Simulation summary

crystal & case & functional & net atomic charge of antimony in the Hirshfeld scheme [e] & lowest Hirshfeld partial charge on any Cl atom [e] & maximum Hirshfeld partial charge among the Cl atoms [e] & sum of Hirshfeld atomic charges over the trimethylphosphine ligand [e] & Hirshfeld N_α − N_β for the Sb atom & least positive Hirshfeld spin population of any chlorine atom \\
\hline
gaseous SbCl3(PMe3)⁻ & doublet, anion of: trichloro(trimethylphosphine)antimony & ωB97X-D3(BJ) & 0.17 & -0.53 & -0.39 & 0.17 & 0.71 & 0.04 \\